Co<sub>3</sub>Fe<sub>4</sub> (space group No. 146), at 10 GPa by DFT-PBE => degree of spin polarisation around E<sub>F</sub> 18.79 %
O<sub>6</sub>PbRu<sub>2</sub>Zr (space group No. 123) by rVV10 => degree of spin polarisation around E<sub>F</sub> -47.95 %, maximum site-projected spin moment 0.492 Bohr magnetons
tetragonal GdRu2Ge2 (space group I4/mmm), on the lattice of GdFe2Ge2 by DFT (r2SCAN) (remark: doubtful) => degree of spin polarisation around E<sub>F</sub> -4.92 %
Co<sub>3</sub>FeMnNi<sub>3</sub> (space group No. 166) by DFT-PBEsol => degree of spin polarisation around E<sub>F</sub> -21.00 %, maximum site-projected spin moment 2.779 Bohr magnetons
La<sub>2</sub>MoN<sub>2</sub>O<sub>2</sub> (space group No. 187), at 10 GPa by LAK (remark: doubtful) => degree of spin polarisation around E<sub>F</sub> 13.00 %
MnNi<sub>2</sub>Si (space group No. 225) by DFT (LDA) => degree of spin polarisation around E<sub>F</sub> -25.84 %, maximum site-projected spin moment 3.163 Bohr magnetons
CdNi<sub>3</sub>O<sub>4</sub> (space group No. 221), -0.5% uniaxial strain along [111] by DFT-PBE (remark: doubtful) => degree of spin polarisation around E<sub>F</sub> -59.90 %, maximum site-projected spin moment 1.661 Bohr magnetons
BiO<sub>6</sub>Pb<sub>2</sub>V (space group No. 123), at 3 GPa by DFT-PBEsol (remark: not the ground state) => degree of spin polarisation around E<sub>F</sub> 71.83 %, maximum site-projected spin moment 0.721 Bohr magnetons